Calculated properties

r2SCAN+rVV10 run on hydrogenated amorphous silicon, with 10% H (modelled as H12Si108), reaction Si-H + CH3OH → Si-OCH3 + H2 of one molecule with one Si-H bond, at one 1.5 Å bond picked for a low transition state, with the attacked Si bonded to H at 1.50, Si at 2.32, Si at 2.36 and Si at 2.37 Å, and the leaving H to 1 Si (remark: this method missed its lab check on reaction energies; a learned potential made the glass; some cells of the glass have a lower form) finished: change in Gibbs free energy for reaction plus byproduct release to the gas at 1 bar per gaseous species and 25 °C = -0.67 eV, change in Gibbs free energy for reaction plus byproduct release to the gas at 1 bar per gaseous species and 400 °C = -0.49 eV, change in Gibbs free energy for reaction plus byproduct release to the gas at 1 bar per gaseous species and 900 °C = -0.30 eV